We ran ωB97M-V/SMD//B3LYP-D4 on the second intermediate in the aqueous cleavage of the Zr-O bond of ZrF3-OSi(OH)3 (a cluster model of a silicate of Zr) by HF with H3O⁺ (3 further explicit waters, etchant at 1 mol/L, its parts already together, a path on which the metal first binds the new group; at this point: with the bond whole and a new group other than water on the metal) and found that its Wiberg index of the scissile Zr–O bond to the leaving group is 0.77, its IAO charge on the central Zr atom is 1.87 e and its IAO charge q(O) of the leaving atom is -0.94 e.

We ran ωB97M-V/SMD//B3LYP-D4 on aqueous Zr(OH)F2-OZr(OH)3 (before any attack on the bond shown by the dash) and found that its Wiberg index of the scissile Zr–O bond to the leaving group is 0.98, its IAO charge on the central Zr atom is 1.95 e, its IAO charge q(O) of the leaving atom is -0.83 e, its E(HOMO) is -11.079 eV and its LUMO energy (may be a diffuse state) is 0.494 eV.